We ran DFT (LDA) on the (100) surface plane of ordered PtGe₀.₅Si₀.₅ [Pmn2₁] (3.6-Å-thick slab) and found that its density of states within about 0.2 eV of the Fermi energy is 0.494 states/eV per atom. We ran DFT-PBE on the (110) surface plane of ZrS [P4/nmm] (5.1-Å-thick slab) and found that its work function is 3.20 eV.